Sr3ScNb2O9 in P-3m1 was studied in r2SCAN meta-GGA, where its permittivity at 633 nm (ε1) equals 2.0 and its permittivity at 633 nm (ε2) equals 0.46.